* Y-Ru-In compound Y3Ru2In [P4/mmm]: PBEsol+DMFT largest screened d-shell local moment in the paramagnetic phase 0.061 μB, maximum equal-time d-shell moment 1.455 μB, mass enhancement m*/m 1.068
* Ca-Pd-Ag-Ga compound Ca2Pd3AgGa4 [P-4m2], +1% biaxial strain in the (001) plane, other dimensions held: r²SCAN mean density of states in a window of roughly ±0.2 eV centred on E_F 0.513 states/eV per atom, average in-plane stress (σ_xx + σ_yy)/2 (tensile > 0) 1.618 GPa
* ZrNiSi3 (zirconium nickel silicide) [Cmmm]: PBEsol Debye temperature from elastic constants 581.8 K
* RbTlZn2P2 (rubidium thallium zinc phosphide) [P-3m1]: PET-OMat-S (machine-learned potential) (remark: without LO-TO splitting) ω_max(Γ) 307 cm⁻¹
* Ti-Ni-Ga compound Ti3Ni2Ga3 [P-62m], on the lattice of Ti3Ru2Ga3: r²SCAN mean density of states in a window of roughly ±0.2 eV centred on E_F 0.846 states/eV per atom
* Mo-Cr compound Mo8Cr [I4/mmm]: PBEsol lowest zone-centre optic mode frequency (negative when imaginary) 145.9 cm⁻¹
* LiZn2ScO4 (lithium zinc scandium oxide) [Ama2]: AM05 (remark: doubtful: it includes the strain energy of another functional's geometry) formation enthalpy -2.17 eV per atom
* Pd-Pb compound Pd7Pb [Fm-3m], at 4 GPa: r²SCAN volume per atom 15.5 Å^3/atom
* CsCuAs (cesium copper arsenide) [C2/m]: PBEsol Debye temperature from elastic constants 161.6 K
* W-Mo-Pt compound W3Mo3Pt2 [P-4m2], +2.4% biaxial strain in the (001) plane, other dimensions held: optPBE-vdW mean density of states in a window of roughly ±0.2 eV centred on E_F 0.908 states/eV per atom, energy relative to the unstrained structure 30.98 meV per atom, average in-plane stress (σ_xx + σ_yy)/2 (tensile > 0) 12.52 GPa
* Mn-Ru-Al compound MnRu2Al3 [P4/mmm]: SevenNet-l3i5 (machine-learned potential) bulk modulus B_0 118 GPa
* In2Sb4O8BrCl [I4/mmm]: LDA (remark: doubtful: it includes the strain energy of another functional's geometry) formation enthalpy -1.63 eV per atom
* MnTe [I-4m2]: optB86b-vdW highest spin moment of any atom 4.037 μB; vs observed: MnTe (NiAs type, P63/mmc): ordered moment = 5 μB (for Mn)
* Y-Zn-Ga compound Y4Zn3Ga [R-3m], +1.2% uniaxial strain along [1-100]: LDA mean density of states in a window of roughly ±0.2 eV centred on E_F 0.966 states/eV per atom
* Y2C (yttrium carbide) [R-3m]: CHGNet 0.3.0 (machine-learned potential) bulk modulus B_0 39 GPa
* CoPtO4 (cobalt platinum oxide) [I41md], no spin: LDA mean density of states in a window of roughly ±0.4 eV centred on E_F 0.810 states/eV per atom
* AlGa3Sb2As2 [R3m]: PBEsol volume per atom 25.7 Å^3/atom
* Ni3O4 (nickel oxide) [Cmmm], +3% biaxial strain in the (001) plane: PBEsol mean density of states in a window of roughly ±0.2 eV centred on E_F 0.654 states/eV per atom, energy relative to the unstrained structure 11.27 meV per atom, average in-plane stress (σ_xx + σ_yy)/2 (tensile > 0) 6.716 GPa
* Y3GeC [Pm-3m]: PBEsol mean density of states in a window of roughly ±0.2 eV centred on E_F 0.420 states/eV per atom
* Na2SrSe2 (sodium strontium selenide) [P-3m1], -2% biaxial strain in the (11-20) plane: PBEsol calculated minimum vertical band gap 2.383 eV
* Hf2Zr2CN3 [P3m1], at 4.5 GPa: r²SCAN mean density of states in a window of roughly ±0.2 eV centred on E_F 0.243 states/eV per atom
* Ti-W-Mo-Co compound Ti2WMoCo8 [P3m1]: r²SCAN (remark: doubtful) mean density of states in a window of roughly ±0.4 eV centred on E_F 1.083 states/eV per atom, spin polarization near E_F -32.51 %, highest spin moment of any atom 1.651 μB
* In-Pd-Ga-Al compound In4Pd2GaAl [P-6m2]: PBEsol volume per atom 20.1 Å^3/atom
* Hf-Al compound Hf5Al4 [P63/mcm]: PET-OMat-S (machine-learned potential) (remark: without LO-TO splitting) ω_max(Γ) 338 cm⁻¹
* CSe2 [R-3c], at 1 GPa: r²SCAN strong-absorption onset (α = 10 μm⁻¹) 2.606 eV, reflectivity R(λ = 589 nm) 24.02 %, n at 589 nm 2.922, k at 589 nm 0.000, n at 193 nm 1.383, k at 193 nm 0.466
* Co6LiZnGa4 [I4/mmm], +0.5% biaxial strain in the (100) plane: r²SCAN volume per atom 11.4 Å^3/atom
* CoNi3Si4 (cobalt nickel silicide) [Pmc21], -4.5% biaxial strain in the (001) plane: WC mean density of states in a window of roughly ±0.4 eV centred on E_F 0.286 states/eV per atom
* Ba2CuO2F [R-3m]: r²SCAN+rVV10 electron effective mass 1.10 m_0
* Ti-Ru-Rh-Al compound TiRuRhAl [F-43m]: PET-OMat-S (machine-learned potential) (remark: without LO-TO splitting) ω_max(Γ) 310 cm⁻¹
* HfTaNbWSi2 [Amm2]: r²SCAN mean density of states in a window of roughly ±0.4 eV centred on E_F 0.587 states/eV per atom, E − E(Cm ordering) 0.040 meV per atom
* GaSiO3 [P-31m]: PBEsol elastic tensor component C13 69.87 GPa, elastic tensor component C33 210.4 GPa, elastic tensor component C44 41.65 GPa, Poisson's ratio ν_H in the Hill approximation 0.286, isotropic aggregate V_P 7.685 km/s, transverse wave speed c_T in a polycrystalline solid 4.205 km/s
* MgCoIrSn [F-43m], on the lattice of MgRuIrSn: r²SCAN elastic tensor component C12 108.3 GPa, elastic tensor component C44 90.53 GPa, highest spin moment of any atom 1.418 μB, Poisson's ratio ν_H in the Hill approximation 0.302, isotropic aggregate V_P 4.434 km/s, transverse wave speed c_T in a polycrystalline solid 2.360 km/s